## triclinic PtPd3Te5Se3 in P1
OFR2 results
remark: doubtful: it includes the strain energy of another functional's geometry
energy relative to the composition-weighted average of PtPd3Te8 and PtPd3Se8 in their C2/m forms: 5.776 meV per atom